{"formula": "Cs2K2SnGeF12", "sg": "C2, no. 5", "xc": "HSE", "theoretical VBM–CBM gap [eV]": 7.71}
{"formula": "TiCrMnAl", "sg": "F-43m", "case": "(110) surface, 4.2 Å film", "xc": "GGA-PBEsol", "surface energy γ [J/m²]": 2.37}
{"formula": "MgSc2InN", "sg": "P4/mmm, no. 123", "case": "point defect O_{N}, 1 of 8 replaced", "xc": "HSE", "substitution energy [eV]": -2.11}
{"formula": "β-PbO", "case": "point defect Pd_{Pb}, 1 of 16 replaced", "xc": "rVV10", "cell length a [angstrom]": 5.877, "lattice constant b [angstrom]": 5.728, "cell parameter along the c axis [angstrom]": 4.777, "average distance from the dopant site to its 4 nearest neighbors [angstrom]": 2.090, "change in cell volume per atom [%]": 0.643}
{"formula": "RbYbO2", "sg": "R-3m", "case": "F substituting for O, 1 in 14", "xc": "SevenNet-l3i5 (machine-learned potential)", "substitution energy [eV]": -3.74}
{"formula": "InAlAsSb", "sg": "R3m, no. 160", "case": "point defect Sb_{Al}^{×}, 28-site supercell, all Δμ = 0 relative to the elemental phases", "xc": "r²SCAN", "formation energy E_f [eV]": 2.35}
{"formula": "In2Au2Sn", "sg": "P-3m1, no. 164", "xc": "MACE-MPA-0 (machine-learned potential)", "stiffness matrix element C44 [GPa]": 8.11, "Poisson's ratio (Voigt–Reuss–Hill average)": 0.428, "speed of sound (longitudinal, polycrystalline) [km s⁻¹]": 2.341, "polycrystalline transverse sound velocity [km s⁻¹]": 0.830, "θ_D from elastic constants [K]": 96.41}
{"formula": "Sc6AlN7", "sg": "R-3", "case": "neutral N interstitial, 28-atom cell, from the pure elements", "xc": "r2SCAN+D3(BJ)-ATM", "formation energy E_f [eV]": 3.12}